Calculated properties

amorphous InGaZnO4 of low density (5.24 g/cm³), O atom (bonded to 2 Ga and 1 Zn; 2.82 Å from the defect) at interstitial H (charge -1; as H on metal; nearest metals Ga at 1.6 Å, Zn at 1.7 Å, In at 3.3 Å, Ga at 3.4 Å and In at 3.4 Å) by LAK on r2SCAN geometries (remark: such values missed their lab check; a learned potential made the glass; usually not the lowest form at this charge; the sign means little, as η is near 1) => ¹⁷O NMR quadrupolar coupling parameter C_Q 3.71 MHz